[HSE06] MgTe (Fm-3m): computed bandgap = 1.04 eV; vs observed: MgTe (phase not stated): band gap = 3.6 eV
[HSE06] Pd3PtGe4 (Pm, monoclinic): computed bandgap = 0.00 eV
[HSE12s] Ta2NbSi (Ama2, orthorhombic): computed bandgap = 0.00 eV
[PBEsol] Ag3Sb (Pmmn, orthorhombic), (010) plane strained biaxially by +2.25%, remaining dimensions unchanged: computed bandgap = 0.00 eV; vs observed: unstrained Ag3Sb (phase not stated): band gap = 0 eV (metallic, no gap)